Crystal; Symmetry; Method; net spin moment [μB per atom]
Ti2CrPt; P4/mmm; DFT (r2SCAN); 0.10
NbVAl; Imma; DFT (r2SCAN); 0.00
La3Co2Ga3; C2/m; DFT (r2SCAN); 0.00
Ti3Nb3Bi2; R32; DFT (r2SCAN); 0.20